elementary step Ru(CO)4* → Ru(CO)3* + CO* on Ru(0001) in the presence of 7.9 preadsorbed CO per nm², slab area 1.02 × 10⁻¹⁴ cm² per cell by r2SCAN+rVV10//rev-vdW-DF2 (remark: the same calculation in rev-vdW-DF2 missed its lab check on clean surfaces' barriers; only an estimate, as no saddle converged; the clean surface's value is doubtful) => change in transition-state energy from the clean surface, with both energies relative to the gas 0.83 eV
N2H4* → NH2NH* + H* step on the (211) facet of Ir precovered with 1.6 hfac per nm², 1.82 nm² cell, hfac: hexafluoroacetylacetonate by RPBE//rev-vdW-DF2 (remark: the clean surface's cell may differ in width) => change in transition-state energy from the clean surface, with both energies relative to the gas -0.42 eV
reaction Rh(CH2CHCHCH2)(Cp)* → Rh(CH2CHCCH2)(Cp)* + H* on Rh(111) precovered with 10.2 O per nm², slab area 1.57 × 10⁻¹⁴ cm² per cell by optB88-vdW//rev-vdW-DF2 (remark: the same calculation in rev-vdW-DF2 missed its lab check on clean surfaces' barriers; it binds differently on the clean surface) => change in transition-state energy from the clean surface, with both energies relative to the gas 1.57 eV
the reaction H2O* → OH* + H* on Mo(321) precovered with 9.0 CO per nm², 1.11 nm² cell by rev-vdW-DF2 (remark: this method missed its lab check on clean surfaces' barriers; the layer has a lower arrangement that the search missed; the layer rearranges into a higher form than its reference, and a lower one may exist; the search may have missed a lower arrangement of the layer) => change in transition-state energy from the clean surface, with both energies relative to the gas 0.36 eV
reaction AlH3(N(CH3)3)* → AlH2(N(CH3)3)* + H* on Al-terminated Al3Ti(110) precovered with 6.4 I per nm², slab area 1.4 × 10⁻¹⁴ cm² per cell by RPBE//rev-vdW-DF2 (remark: the layer has a lower arrangement that the search missed; it binds differently on the clean surface) => change in transition-state energy from the clean surface, with both energies relative to the gas 0.83 eV
surface reaction HI(a) → H(a) + I(a) over Si-terminated Mo3Si(110) precovered by I at 6.7 per nm², slab area 1.35 × 10⁻¹⁴ cm² per cell by rev-vdW-DF2 (remark: this method missed its lab check on clean surfaces' barriers; it binds differently on the clean surface) => change in transition-state energy from the clean surface, with both energies relative to the gas 0.61 eV
the reaction Co(Me-amd)2* → Co(CH3NC(CH3)NCH2)(Me-amd)* + H* on Co/Si-terminated CoSi(100) precovered with 3.8 I per nm², 1.56 nm² cell, Me-amd: N,N'-dimethylacetamidinate by optB88-vdW//rev-vdW-DF2 (remark: the same calculation in rev-vdW-DF2 missed its lab check on clean surfaces' barriers; the barrier may be far too high, as the path may not begin at the reactant's lowest pose; the search may have missed a lower arrangement of the layer; the clean surface was searched harder than the layer; it binds differently on the clean surface) => change in transition-state energy from the clean surface, with both energies relative to the gas 1.29 eV
the reaction SiH2Cl2* → SiHCl2* + H* on Si-terminated CoSi2(111) precovered with 0.7 iPr-dad per nm², 1.49 nm² cell, iPr-dad: 1,4-diisopropyl-1,4-diazabutadiene by r2SCAN+rVV10//rev-vdW-DF2 (remark: the same calculation in rev-vdW-DF2 missed its lab check on clean surfaces' barriers; the saddle is mainly another motion than the bond's breaking; the clean surface's cell may differ in width; the clean surface's value is doubtful) => change in transition-state energy from the clean surface, with both energies relative to the gas -0.09 eV